Simulation summary

* shorted MIM structure with VN(001) plates and a (001)-oriented P4mm BaTiO3 insulator, 16 cation planes thick, ending in TiO2 below and BaO above, rock-salt VN strained to fit the film, abrupt single-domain model: r2SCAN+rVV10 (remark: not checked against measurements) excess energy of the P↑ state over the P↓ state -0.02 J/m2